{"compound": "Si0.5Ge0.5(100)-(2×1), with one Cl on each dimer atom", "system": "etch step (*Ge)2GeCl2 + HCl(g) → (*Ge)GeCl3 + *GeH (HCl breaking the Ge-Ge back bond; once the site has reacted with 1 Cl2), at a site where one Ge atom starts bonded to Cl at 2.14, Cl at 2.25, Ge at 2.43, Ge at 2.53 Å, 1.22 nm² cell", "method": "HSE06-D3(BJ)//r²SCAN+rVV10 with a ωB97M-V cluster correction", "remark": "not checked against measurements; includes the strain of a crowded layer; one random arrangement of the alloy", "binding energy of the reactant on the surface before reaction (negative if bound) [eV]": -0.26, "reaction energy relative to the separated reactants [eV]": -0.76}
{"compound": "B-substituted wurtzite GaN (6.25% cation-site substitution)", "system": "stress-free, one quasi-random Ga45B3N48 cell", "method": "DFT (PBEsol)", "remark": "not checked against measurements", "kt2 (electromechanical coupling) [%]": 1.1}
{"compound": "dimerized Si(100) (2×1) with a monolayer of Cl, one on each dimer atom", "system": "Hf atom (in Br3Hf; bonded to 3 Br, and to Cl of the surface) of reacted HfBr4 (split into Br3ClHf (with Cl from the slab, with no bond to the surface) and Br (on Si)), coverage 0.85 per nm²", "method": "r²SCAN ΔSCF on r²SCAN+rVV10 geometries", "remark": "its lab check passed, but had no case like this; its calibration, in a metal, may not carry over; other products may be lower; less sure for a transition metal in a compound", "Hf 4f7/2 BE (vs. E_vac of the adsorbate-free surface, one-point calibration to experiment) [eV]": 22.91}
{"compound": "the gas-phase dissociative electron attachment e⁻ + Si(SiH3)Cl2 → Si(SiH3)Cl⁻ + Cl", "method": "B2GP-PLYP-D3(BJ)//ωB97X-D3(BJ)", "remark": "not checked against measurements", "thermochemical threshold at 0 K [eV]": 1.97}
{"compound": "amorphous In-Zn oxide (In:Zn = 2:1)", "system": "O atom (bonded to 2 In and 2 Zn; 3.64 Å from the defect) at an O vacancy (charge 0; the missing O was bonded to 3 In and 1 Zn; nearest metals In at 1.7 Å, Zn at 1.8 Å, In at 2.2 Å, In at 3.0 Å and In at 3.3 Å)", "method": "HSE06 on r²SCAN geometries", "remark": "such values missed their lab check; a learned potential made the glass; it may ionize in a larger cell", "C_Q (e²qQ/h) of ¹⁷O [MHz]": 2.03}
{"compound": "SiHI3 on Ni/Si-terminated NiSi(111)", "method": "rev-vdW-DF2", "remark": "this method missed its lab check", "adsorption energy, with more negative values meaning stronger binding [eV]": -0.80, "formation energy E_f with respect to gaseous HI, SiH4 and H2 [eV]": -2.82}
{"compound": "scission of the Si-N bond of Si(NHSiH3)(OH)2-NHSiH3 (a Si3N4 model cluster) by HF2⁻ in aqueous solution", "system": "3 further explicit waters, etchant at 1 mol/L, associative path", "method": "PBE0-D3(BJ)/SMD//B3LYP-D4", "remark": "this method missed its lab check; ωB97M-V's Si-N barriers are far below those from measured etch rates", "overall free-energy barrier ΔG‡ (25 °C, largest climb from the reactants or any earlier minimum) [kJ/mol]": 58.8, "log10 of the Eyring rate constant per bond (s⁻¹) at 25 °C and 1 M etchant": 2.5}
{"compound": "an adlayer of atomic O on Si-terminated IrSi(011) (axes b < a < c)", "system": "1.57 nm² cell", "method": "rev-vdW-DF2", "remark": "the surface itself rearranges; lies above a mixture of thinner and denser layers in rev-vdW-DF2", "Φ(θ = 5.1 nm⁻²) [eV]": 6.07, "q_Bader per adsorbate (average, 5.1 nm⁻²) [e]": -1.35}
{"compound": "isolated neutral S–Sc diatomic system", "system": "lowest electronic state found, head-on collision, by centre-of-mass energy", "method": "scalar-relativistic MP2", "remark": "not checked against measurements", "r_min(E = 3000 eV) [Å]": 0.295}
{"compound": "Cu2O(100) with 5.6 bridging OH/nm² (model of native copper oxide)", "system": "reaction O-H* + Hf(NMe2)4 → O-Hf(NMe2)3* + HNMe2 (Hf(NMe2)4 = tetrakis(dimethylamido)hafnium) at a full inhibitor layer of butylphosphonic acid (bound by BuPO3H2 + OH* → PC4H10O3* + H2O; 5.6 per nm²), less one molecule per cell,, 1.43 nm² cell, gas at 10 Pa", "method": "transition-state theory on rev-vdW-DF2//r²SCAN+rVV10", "remark": "not checked against measurements; a surface atom is drawn up, over an unknown barrier; from a constrained structure, not a true saddle; the reference layer relaxed to a lower form; with estimated vibrations", "log10 of the rate constant from the adsorbed state in s⁻¹ at 250 °C": -61.5}
{"compound": "vacancy-compensated Ca-doped Pca2₁ HfO2, Ca on 3.12% of cation sites and vacancies on 1.56% of O sites", "system": "stress-free, one quasi-random Hf31CaO63 cell, uniform polarization reversal through the tetragonal structure", "method": "r²SCAN+rVV10", "remark": "this method missed its lab check; real films switch at far lower fields", "homogeneous-switching coercive field from the path's steepest slope, forward [MV/cm]": 15.3, "backward-switching intrinsic Ec, from the steepest gradient of the energy–polarization path [MV/cm]": 12.5}
{"compound": "clean TiN(100) surface", "system": "MoF6 adsorbed on a full inhibitor layer of acetylacetone (enol) (bound by Hacac → C5H7O2* + ½ H2; 3.4 per nm²), 1.78 nm² cell, gas at 10 Pa", "method": "transition-state theory on optB88-vdW//r²SCAN+rVV10", "remark": "not checked against measurements; each molecule is taken to wait as the bound ion; its electronic state is in doubt; the adsorbed precursor is ionized, so this holds only at about one per cell; with estimated vibrations", "log₁₀ of the equilibrium fractional surface coverage of the undissociated molecule at 400 °C, reactions excluded": 0.0}